Compound	Space group	System	Theory	Result
baddeleyite-type HfO2	-	Ir in an interstitial position (Ir_i), charge +2, spin 1/2, about Ci symmetry, nucleus: Hf with 7 O at 2.04 to 2.23 Å, 7.03 Å from the atom with the most spin, mean of 2 alike	HSE06	Voronoi spin population of the atom 0.000 electrons
4H-SiC	P63mc	Si on C's site next to Ti on Si's site, 4H polytype, charge +1, spin 1/2, on the quasi-cubic site of C and the quasi-cubic site of Si, about C3v symmetry, nucleus: Si with 4 C at 1.89 to 1.90 Å, 3.36 Å from the atom with the most spin	HSE06	Voronoi spin population of the atom 0.002 electrons; s-orbital spin population in the atom's PAW sphere 0.002 electrons